MACE-MPA-0 (machine-learned potential) predicts that TiTaVSi6 (P2) (remark: without LO-TO splitting) has an ω_max(Γ) of 409 cm-1. PBEsol gives TaCoCuAl (Pmm2) a density of states N(E) averaged over approximately EF ± 0.2 eV of 0.642 states/eV per atom and a mean magnitude of the group velocity on the Fermi surface of 3.384 10⁵ m/s. MACE-MPA-0 (machine-learned potential) predicts that Ba2ZrTiO6 (P4mm) (initially P4mm) has a volume of 14.5 Å³ per atom. rev-vdW-DF2 gives WC-type NbN a softest optical mode frequency at q = 0 (negative if unstable) of 512.6 cm-1.